Calculated properties

According to r2SCAN+rVV10, Cl3CuFK2 [#38] has a formation enthalpy of -1.87 eV atom⁻¹. According to r2SCAN+rVV10, CsYSe2 [P63/mmc] has a formation enthalpy of -2.05 eV atom⁻¹. According to r2SCAN+rVV10, La2SnBi [Cmcm] has a formation enthalpy of -1.10 eV atom⁻¹. At the DFT-r2SCAN level, the Mo-Cu compound MoCu5 [#123] shows a formation enthalpy of 0.09 eV atom⁻¹.